First-principles data

Crystal & Space group & Case & Method & Result \\
\hline
Y2ScCu3 & P4/mmm & - & r2SCAN & enthalpy of formation -0.25 eV/atom \\
trigonal Zr$_2$N (zirconium nitride) & P$\bar{3}$m1, No. 164 & (10$\bar{1}$0) surface, 14.1 Å thick film & HSE06 & electronic density of states near the Fermi level (within about 0.2 eV) 0.714 states/eV per atom \\